Task: estimate the DFT-r2SCAN result for Sn_Ga with added H near the a-Al$_2$O$_3$/a-InGa$_3$Zn$_2$O$_8$ interface (0.7 Å into the a-InGa$_3$Zn$_2$O$_8$ from interface 1) (remark: one site in one model; shallow levels aren't counted).
Answer: most stable defect charge state with the Fermi energy at the amorphous InGa$_3$Zn$_2$O$_8$ valence-band edge 2 e and stable charge state at the CBM of amorphous InGa$_3$Zn$_2$O$_8$ 0.00 e